First-principles data

CaTiVCoCu (P4/nmm, no. 129) by r²SCAN → volume per atom 17 Å³/atom
Bi2CrSbS6 (Pmn21, no. 31) by r²SCAN+rVV10 → maximum on-site magnetic moment 2.75 μB, magnetisation μ0M 0.15 T, E(lowest non-FM order) − E(FM) 2 meV per magnetic atom
V4SiAs4 (Pmc21, no. 26) by r²SCAN+rVV10 → maximum on-site magnetic moment 1.52 μB, magnetisation μ0M 0.00 T, unsigned degree of spin polarisation at EF 2 %
GaSnTaS5 (P21/c, no. 14) by r²SCAN+rVV10 → crystallographic density Dx 4.89 g/cm³, energy relative to competing phases 49 meV atom⁻¹, E_coh per atom 4.60 eV/atom
GeSbSe4 (C2/m, no. 12) by r²SCAN+rVV10 → crystallographic density Dx 4.99 g/cm³, energy relative to competing phases 42 meV atom⁻¹, E_coh per atom 3.17 eV/atom, density of states at the Fermi energy 0.04 per eV per atom
Sr2RuO5 (Pnma, no. 62) by r²SCAN → volume per atom 13 Å³/atom
Mg7NiMn6O14 (P4mm, no. 99) by r²SCAN+U → calculated band gap 2.2 eV
Mo4O5(211) (I41/amd, no. 141) by r²SCAN → surface energy σ 1.6 J m⁻²
Li12MnO7 (C2, no. 5) by r²SCAN+U → calculated band gap 3.9 eV
Co3Sn3As4 (P21/c, no. 14) by r²SCAN+rVV10 → maximum on-site magnetic moment 0.47 μB, magnetisation μ0M 0.04 T, unsigned degree of spin polarisation at EF 39 %, E(lowest non-FM order) − E(FM) 6 meV per magnetic atom
Cr8GaGe3C4 (P-6m2, no. 187) by r²SCAN → enthalpy of formation -0.1 eV/atom
V2Se3 (C2/m, no. 12) by r²SCAN+rVV10 → enthalpy of formation -1.0 eV/atom
PtGaAl (F-43m, no. 216) by r²SCAN → magnetization M 0.0 Bohr magnetons per atom
Cu2CdMn3O8 (P4332, no. 212) by r²SCAN+rVV10 → crystallographic density Dx 6.04 g/cm³, energy relative to competing phases 25 meV atom⁻¹, E_coh per atom 4.70 eV/atom
Mn2InTiTe5 (Cmcm, no. 63) by r²SCAN+rVV10 → volume per atom 27 Å³/atom
Cu3SiO3 (P1, no. 1) by r²SCAN → enthalpy of formation -1.4 eV/atom
VIrSi (Pnma, no. 62) by r²SCAN+rVV10 → crystallographic density Dx 10.78 g/cm³, E_coh per atom 6.57 eV/atom, density of states at the Fermi energy 0.073 per eV per atom
YBiHfO5 (P4mm, no. 99) by r²SCAN+rVV10 → crystallographic density Dx 6.89 g/cm³, energy relative to competing phases 175 meV atom⁻¹, E_coh per atom 6.43 eV/atom
Ba2Sb2Te5(210) (P212121, no. 19) by r²SCAN → surface energy σ 0.3 J m⁻²
BaV4TlAs4 (P4/mmm, no. 123) by r²SCAN → magnetization M 0.0 Bohr magnetons per atom
MoCrB4 (P3m1, no. 156), double counting: fixed, bands: r2scan, kelvin: 600 by r²SCAN+DMFT at 600 K with a fixed double counting, paramagnetic → band gap of the paramagnetic state from DMFT 0.0 eV, DMFT mass enhancement 1.40, γ_DMFT per f.u. 9.4 mJ/(mol K²), maximum persistent local magnetic moment along one axis in the paramagnetic state (DMFT) 0.73 μB, largest single-axis instantaneous local moment from dynamical mean-field theory 2.06 μB
BaAcTiS4(001) (P4/nmm, no. 129) by r²SCAN → E_vac − EF 2.9 eV
YBeBO4 (I-4, no. 82) by a fit to the RPA's screening (on r²SCAN's bands) → range-separation parameter of the model dielectric function 1.50 Å⁻¹
Cu4Si3 (I-4m2, no. 119) by r²SCAN → crystallographic density Dx 5.69 g/cm³, energy relative to competing phases 61 meV atom⁻¹, E_coh per atom 4.22 eV/atom, density of states at the Fermi energy 0.21 per eV per atom
Zn3O2S (P61, no. 169) by r²SCAN+rVV10 → volume per atom 14 Å³/atom
Ca3AgRuO6 (R-3c) by r²SCAN → crystallographic density Dx 5.05 g/cm³, energy relative to competing phases 32 meV atom⁻¹, E_coh per atom 5.14 eV/atom
TiVTe2 (P63/mmc, no. 194) by r²SCAN+rVV10 → calculated band gap 0.0 eV
MoTc2B2 (C2/m, no. 12) by GGA-PBEsol → magnetization M 0.0 Bohr magnetons per atom
MgGaAsPo(11-20) (R3m, no. 160) by r²SCAN → E_vac − E_VBM 5.0 eV
Ra2PtO2 (I4/mmm, no. 139) by HSE → calculated band gap 1.9 eV
Ni3SnTe4 (R-3m) by r²SCAN+rVV10 → volume per atom 21 Å³/atom
RaRhCuH6 (P312, no. 149) by r²SCAN → enthalpy of formation -0.3 eV/atom